{"compound": "NbRhPt3", "system": "(001) film, ~8 Å thick ({110} of the parent tetragonal lattice), outermost Nb replaced by V", "method": "PBEsol", "work function [eV]": 5.19}
{"compound": "SrRuRhP2 (100)", "space_group": "I-4m2, no. 119", "system": "3.9 Å thin film", "method": "LDA", "work function [eV]": 4.41}
{"compound": "LaRu2Sb2", "system": "(101) film, about 8 Å thick (on the ordered crystal's own axes), with As for the outermost Sb", "method": "PBEsol", "work function [eV]": 4.56}
{"compound": "Zr2TiZn3", "system": "(101) film, slab thickness ca. 12 Å, Miller indices {310} in the underlying cubic lattice, Mg substitution at the outermost Zn positions", "method": "PBEsol", "work function [eV]": 3.44}
{"compound": "Co3CuAl4 (110)", "space_group": "P4/mmm, no. 123", "system": "10.0 Å thin film", "method": "PBEsol", "work function [eV]": 4.89}
{"compound": "Mg3Ga", "system": "(111) film, about 12 Å thick", "method": "HSE06", "work function [eV]": 3.78}
{"compound": "Hf2Si (10-10)", "space_group": "P-62m, no. 189", "system": "12.5 Å thin film", "method": "PBEsol", "work function [eV]": 3.93}
{"compound": "V6Fe7", "space_group": "R-3m", "system": "(10-11) surface, 7.8 Å film", "method": "PBEsol", "remark": "doubtful", "work function [eV]": 4.29}
{"compound": "Ag6Al", "system": "(101) film, slab thickness ca. 9 Å, Miller indices {771} referred to the underlying cubic lattice", "method": "HSE06", "work function [eV]": 4.08}
{"compound": "CaZn2AlSi (100)", "space_group": "I-4m2, no. 119", "system": "6.0 Å thin film", "method": "PBEsol", "work function [eV]": 3.99}
{"compound": "Ba2PtSi", "space_group": "R3m", "system": "(11-20) surface, 6.5 Å film", "method": "HSE06", "work function [eV]": 2.54}
{"compound": "Zr4GaSi", "system": "(101) film, about 8 Å thick (on the ordered crystal's own axes), with Al for the outermost Ga", "method": "optPBE-vdW", "work function [eV]": 3.73}